DFT results

Crystal & Symmetry & Case & Theory & Result \\
\hline
Al$_{4}$N$_{3}$P & No. 6 & (001) plane strained biaxially by +1.5% & HISS & cell volume per atom 12.5 Å^3/atom \\
Ag$_{4}$In$_{2}$ScTi$_{5}$ & No. 139 & - & HISS & theoretical E$_{gap}$ 0.00 eV \\